{"compound": "3C-CSi", "system": "complex formed by a carbon-on-silicon antisite defect and a carbon-on-silicon antisite defect, 3C polytype, charge +1, spin 1/2, about Cs symmetry, nucleus: Si with 4 C at 1.88 to 1.92 Å, 4.3 Å from the atom with the most spin", "method": "HSE06", "remark": "the isotropic part lacks core polarization", "²⁹Si isotropic hyperfine coupling constant [MHz]": -13.1, "b(²⁹Si) (A∥ = a + 2b) [MHz]": -2.03}
{"compound": "diamond cubic Si", "space_group": "Fd-3m", "system": "Bi on Si's site next to Se on Si's site, charge 0, spin 1/2, about C3v symmetry, nucleus: Si with 4 Si at 2.35 to 2.36 Å, 3.85 Å from the atom with the most spin, mean of 3 alike", "method": "PBEsol on HSE06 geometries", "remark": "probably depends on the cell's size; the isotropic part lacks core polarization", "²⁹Si isotropic hyperfine coupling constant [MHz]": -9.75, "b(²⁹Si) (A∥ = a + 2b) [MHz]": -0.61}